Calculated properties

gas-phase reaction CH2CHNCCH2 → CH2CN + CH2CH by rev-vdW-DF2//PBE0-D3(BJ) (remark: not checked against measurements) → heat of reaction, ΔH, at 298 K 296.2 kJ mol⁻¹
intermetallic PtAl2 (Fm-3m), O interstitial defect, at 1 bar O2, assuming no compound formation by r2SCAN+rVV10 on rescaled r2SCAN geometries (remark: not checked against measurements; the lowest interstitial has a host atom off its site, which may take a high barrier to reach; in the undisturbed crystal it would dissolve less, bind to vacancies more strongly and perhaps move faster; beyond the dilute limit, so only a formal value) → base-10 logarithm of the solid solubility of oxygen at 100 °C in atoms per matrix atom 29.7, base-10 logarithm of the solid solubility of oxygen at 400 °C in atoms per matrix atom 15.1, base-10 logarithm of the solid solubility of oxygen at 800 °C in atoms per matrix atom 8.4
amorphous In-Ga-Zn-O (In:Ga:Zn = 2:1:3), O atom (bonded to 1 In, 1 Ga and 2 Zn; to 2 In and 2 Zn without the defect; 3.79 Å from the defect) at an O vacancy (charge +2; the missing O was bonded to 1 In and 3 Zn; nearest metals Zn at 1.9 Å, Zn at 2.1 Å, In at 2.5 Å, Zn at 2.6 Å and Zn at 3.1 Å) by r²SCAN (remark: such values missed their lab check; a learned potential made the glass) → C_Q (e²qQ/h) of ¹⁷O -2.36 MHz, EFG tensor asymmetry 0.50
a free-standing (011) film of 8 cation layers cut from polar orthorhombic (Pca21) ZrO2, polar axis c, with 1 × (O replaced by N on the positive face and O replaced by F on the negative face) per 38 Å² cell by HSE06 on r2SCAN+rVV10 geometries (remark: not checked against measurements; the bare film is only metastable) → energy change from the bare film (per pair of charges put on the faces, taking up HF and NH3 and giving off H2O, negative if favorable) 0.036 eV, ΔIP vs. bare film (bulk VBM reference, mean of both surfaces) 0.20 eV
interstitial H in amorphous In-Ga-Zn oxide (In:Ga:Zn = 1:3:6), 154-atom sample no. 1 by r2SCAN + transition-state theory (remark: a learned potential made the glass; not checked against measurements) → hydrogen/deuterium diffusion coefficient ratio, D_H/D_D, at 100 °C 2.9, hydrogen/deuterium diffusion coefficient ratio, D_H/D_D, at 200 °C 2.4, hydrogen/deuterium diffusion coefficient ratio, D_H/D_D, at 300 °C 2.1, hydrogen/deuterium diffusion coefficient ratio, D_H/D_D, at 400 °C 1.8
monoclinic HfO2, Zr-on-Hf substitution next to a Zr-on-Hf substitution, net magnetization 0 μB (q = 0), 1 μB (q = -1) by r²SCAN (remark: one charge would lose its carrier to a band; from an extrapolated curve; such barriers missed their lab check, and real ones can be far lower) → classical electron trapping barrier from configuration-coordinate potential energy curves, defect charge 0 before capture 0.18 eV, Marcus barrier height for electron trapping at the defect with charge 0 0.19 eV
Langmuir–Hinshelwood step Si3H8* + Br* → SiH3SiH2SiH2* + HBr* on Br-precovered (7.4 Br per nm²), Si-terminated Mo3Si(110), simulation cell of 1.35 nm² in the surface plane by RPBE//rev-vdW-DF2 (remark: not checked against measurements; it may split as it lands) → ΔE_rxn (species adsorbed separately) 0.58 eV
inward diffusion of H on N-terminated ε-TaN (10-11), H at 1.2 at./nm², from its strongest binding site on the surface to its strongest within 2.15 Å below it by rev-vdW-DF2 (remark: not checked against measurements) → ZPE-uncorrected overall barrier 1.35 eV, ΔE_ZPE (transition state minus initial state) 0.02 eV, pre-exponential factor k_0 of the rate coefficient at 300 °C 8.9e+12 s⁻¹
tetragonal perovskite BaTiO3, Mn-on-Ba substitution by r2SCAN with HSE06 band edges (remark: the perfect host is probably unstable at 0 K; a further charge may be stable; a lower state may be missing; this method missed its lab check) → lower end of the stable charge-state range 0.00 e
titanium nitride (TiN) (Fm-3m), ordered substitutional alloy with Fe occupying 1/8 of the Ti sites, neutral Ti7FeN8 cell of symmetry Fm-3m, in tension along [100], other stresses relaxed by r²SCAN → strain energy at 1% tensile strain 1.5 meV atom⁻¹, strain energy at 2.5% tensile strain 8.5 meV atom⁻¹, strain energy at 5% tensile strain 30.8 meV atom⁻¹, strain energy at 7.5% tensile strain 63.0 meV atom⁻¹, strain energy at 10% tensile strain 102.2 meV atom⁻¹, strain energy at 12.5% tensile strain 145.6 meV atom⁻¹
gallium antimonide (GaSb) (F-43m), compressive loading in the [110] direction, uniaxial stress state by r²SCAN → dilatation ΔV/V_0 at an applied compressive strain of 0.8% -0.5 %, dilatation ΔV/V_0 at an applied compressive strain of 2% -1.1 %, dilatation ΔV/V_0 at an applied compressive strain of 4% -2.3 %, dilatation ΔV/V_0 at an applied compressive strain of 6% -3.5 %, dilatation ΔV/V_0 at an applied compressive strain of 8% -4.7 %, dilatation ΔV/V_0 at an applied compressive strain of 10% -5.9 %
free-standing TiO2 in the rutile structure (P42/mnm, (110) slab, thickness = 6 cation layers), Gd-doped on Ti sites in a 2×1 cell, 2 Gd and 1 O vacancy per 38 Å² cell, bare, dopants in the middle layers by r2SCAN+rVV10 (remark: not checked against measurements; the k-mesh can miss a band edge; 4f levels left out) → ionization energy (IE) on the side with the higher vacuum energy 7.80 eV, ionization potential (IP) at the face with the lower vacuum level 7.07 eV, electron affinity referenced to the higher of the slab's two vacuum levels 5.91 eV, electron affinity χ at the face with the lower vacuum level 5.18 eV, calculated electronic band gap (counting any surface states) 1.89 eV
Si dangling bond (two Si and one O back bonds) near the interface of La-doped HfO2/SiO2/Si(001), 0.5 Å into the Si from interface 1, the upper (001) face of Si against SiO2, total charge 0, reaction: Si-H → bare Si + H in a nearby bond by HISS (remark: one path at one site in one model; the same calculation in HSE06 missed its lab check) → forward energy barrier 3.19 eV, E_a,rev 0.70 eV, E_FS − E_IS 2.50 eV
ordered In0.25Al0.75P (P-43m), N-on-P substitution, ordered alloy, chemical potentials referenced to the elemental phases by rev-vdW-DF2 with HSE06 band edges (remark: not checked against measurements) → ΔH_f (E_F = E_VBM + E_g/2) 0.00 eV, energetically most favorable charge state, Fermi level halfway between VBM and CBM 0.00 e
interstitial H near the interface of pseudomorphic Al0.25Ga0.75As on GaAs(001), 0.1 Å into the GaAs from interface 1, bonded to 1 As + 1 Ga at charge +1, bonded to 1 Ga at charge -1 by TASK (remark: one site in one model; the same calculation in HSE06 missed its lab check) → thermodynamic charge transition level ε(+1/-1) referenced to the GaAs valence band maximum 0.77 eV
PtSSe (Se-Pt-S from the bottom) on ZrS2 bilayer sliding from AbC AcB to AbC BaC stacking, sites labeled bottom to top, uppercase for anions and lowercase for cations, strained to the same lattice parameter by LDA (remark: not checked against measurements) → maximum lateral shear stress between the layers, starting from AbC AcB stacking 481 MPa